r²SCAN run on β-gallium sesquioxide, substitutional Li on the Ga site paired with H in an interstitial position, 4-fold O-coordinated Ga site, mean distance 1.84 Å, total magnetic moment 2 μB for q = +1 and 1 μB for q = 0 (remark: such values missed their lab check) finished: accepting-mode phonon energy ħΩ for charge state +1, along the +1/0 configuration coordinate = 34 meV, relaxation energy in charge state 0, from the equilibrium geometry of charge state +1 = 0.83 eV, Huang–Rhys factor in charge state 0, starting from the geometry of charge state +1 = 17, accepting-mode phonon energy ħΩ for charge state 0, along the +1/0 configuration coordinate = 39 meV, emission FWHM at 0 K for electron capture in charge state +1 = 0.45 eV
harmonic transition-state theory on rev-vdW-DF2 run on loss of one Cl atom from adsorbed Al(CH3)3Cl to the surface, forming Al(CH3)3* and Cl*, on Al-terminated CuAl2(001) (θ phase) (remark: this method missed its lab check on barriers) finished: decadic logarithm of the forward rate coefficient in s⁻¹ at 200 °C = 7.0, decadic logarithm of the forward rate coefficient in s⁻¹ at 300 °C = 7.7, decadic logarithm of the forward rate coefficient in s⁻¹ at 400 °C = 8.2, common logarithm of the rate constant of the back reaction in s⁻¹ per site, at 300 °C and unit coverages = 6.1
r2SCAN+rVV10//rev-vdW-DF2 run on CH3CH2OH adsorbed on Pt(111) (remark: the same calculation in rev-vdW-DF2 missed its lab check) finished: adsorption energy ΔE_ads (exothermic negative) = -0.87 eV, formation energy referenced to gas-phase CH4, H2O and H2 = 0.97 eV
harmonic transition-state theory on RPBE//rev-vdW-DF2 run on reaction Mo(CH2CHCH2)Cp(CO)2* → Mo(CH2CHCH2)Cp(CO)* + CO* on Mo(321) precovered with 10.8 O per nm², 1.67 nm² of surface per periodic cell (remark: the barrier may be far too high, as the path may not begin at the reactant's lowest pose; the saddle has no imaginary mode on a rigid slab; may be too fast, as any rise to the separated fragments isn't counted) finished: log10 of the reactive uptake coefficient at 300 °C, excluding site blocking by the layer = -38.7
PBEsol on HSE06 geometries run on gallium monoarsenide (GaAs), substitutional O on the As site paired with substitutional Si on the Ga site, charge -1, spin 1/2, about Cs symmetry, nucleus: Ga with 4 As at 2.44 to 2.46 Å, 4.37 Å from the atom with the most spin, mean of 2 alike (remark: this charge is never the stable one; not a gapped ground state in this method; the isotropic part lacks core polarization) finished: Fermi contact term for ⁶⁹Ga = 86.2 MHz, axial hyperfine coupling constant b of ⁶⁹Ga (with A∥ = a + 2b) = 1.72 MHz
HSE run on O vacancy near the interface of HfO2/SiO2 on Si(001), 1.7 Å on the a-SiO2 side of interface 3, the second one between SiO2 and HfO2, site bonded to 2 Si atoms (remark: one site in one model; one charge is only metastable; this method missed its lab check; includes rebonding) finished: ΔQ between the relaxed geometries of charge states +1 and 0 = 10.7 amu^½ Å
harmonic transition-state theory on rev-vdW-DF2 run on the reaction IrF6* → IrF5* + F* on Ir(211) precovered with 7.3 O per nm², 1.09 nm² cell (remark: this method missed its lab check on clean surfaces' barriers; the layer rearranges into a higher form than its reference, and a lower one may exist; may be too fast, as any rise to the separated fragments isn't counted) finished: decadic logarithm of the forward rate coefficient in s⁻¹ at 200 °C = 3.0, decadic logarithm of the forward rate coefficient in s⁻¹ at 300 °C = 4.7, decadic logarithm of the forward rate coefficient in s⁻¹ at 400 °C = 5.9
HSE06 on r2SCAN+rVV10 geometries run on Er-substituted polar orthorhombic HfO2 with Er on 6.25% of cation sites and 1.56% of the O sites vacant to compensate it, epitaxially strained to the (111) plane of the polar phase at -2% biaxial strain, in its own lowest-energy orientation, single Hf30Er2O63 SQS (remark: not checked against measurements; 4f levels left out) finished: highest occupied electronic level measured from that of the polar Pca2_1 film, with energies lined up at the anions = 0.00 eV, conduction band minimum relative to that of the polar Pca21 film (aligned at the anions) = 0.00 eV
r2SCAN+rVV10 run on shorted capacitor with a tetragonal PbTiO3 (001) ferroelectric layer (P4mm) on SrRuO3(001) with SrO termination and under Pd(001), 17 cation planes thick, ending in TiO2, cubic perovskite SrRuO3 and fcc Pd strained to fit the film, abrupt single-domain model, polarized toward the top interface, at the interface that the polarization points away from (remark: not checked against measurements) finished: areal number density of film Ti to electrode O contacts = 6.6 per nm², shortest distance from a film titanium atom to an electrode oxygen atom = 2.10 Å, mean contact distance between the film's titanium and the electrode's oxygen atoms = 2.10 Å, areal number density of film O to electrode Sr contacts = 26.6 per nm², shortest distance from a film oxygen atom to an electrode strontium atom = 2.62 Å, mean contact distance between the film's oxygen and the electrode's strontium atoms = 2.62 Å
HSE06 ΔSCF on r2SCAN geometries run on amorphous 10:1:1 indium-gallium-zinc oxide, O atom (neighbours In at 2.05 Å (which has 5 O), In at 2.09 Å (6 O), In at 2.10 Å (4 O); 2.18 Å from the defect) at an O vacancy (charge +2; the missing O was bonded to 4 In; nearest metals In at 2.2 Å, In at 2.4 Å, In at 2.7 Å, In at 2.8 Å and In at 3.5 Å) (remark: not checked against measurements; a learned potential made the glass; without the cell's charged background, about 0.2 eV higher per unit of positive charge) finished: EB(O 1s) − ⟨EB(O 1s, defect-free film)⟩ = 0.18 eV
PBEsol ΔSCF on r2SCAN+rVV10 geometries run on hydroxyl-covered hexagonal La2O3(0001) bearing 10.0 OH groups per square nanometer, surface O atom (bonded to 2 La, and to Hf of the adsorbate; 0.2 Å below the adsorbate-free surface's top heavy atom) beside the adsorbed product of the step O-H* + Hf(NEtMe)4 → O-Hf(NEtMe)3* + HNEtMe, 0.83 nm⁻² coverage (remark: its lab check passed, but had no case like this; one of several forms of this termination; the surface is metastable, as it has a lower form; the product may have lower forms; a little less sure, as it converged slowly) finished: O 1s core-level binding energy (CLBE, from the surface's pre-adsorption vacuum level, aligned to one measured peak) = 532.87 eV
binary-encounter-Bethe (BEB) theory on G0W0 levels//ωB97X-D3(BJ) run on gaseous Mo(CO)4(CNMe), name: tetracarbonyl(methyl isocyanide)molybdenum (remark: not checked against measurements) finished: electron-impact ionization rate constant (Maxwellian EEDF, Te = 2 eV) = 1.6e-15 m³/s, electron-impact ionization rate constant (Maxwellian EEDF, Te = 3 eV) = 8.4e-15 m³/s, electron-impact ionization rate constant (Maxwellian EEDF, Te = 5 eV) = 4.1e-14 m³/s, electron-impact ionization rate constant (Maxwellian EEDF, Te = 10 eV) = 1.8e-13 m³/s